Simulation summary

HSE06 predicts that V_O defect in the interface region of Al2O3 on GaN(0001) (interface 2 between GaN (N face, (000-1)) and amorphous Al2O3, 1.1 Å into the Al2O3) (remark: one site in one model; one charge is only metastable; the glass itself may hold the carrier; the defect moves or rebonds away from this site; this method missed its lab check) has a 0/-1 trap level above the GaN valence band edge of 3.77 eV and a -1/-2 trap level above the GaN valence band edge of 4.11 eV.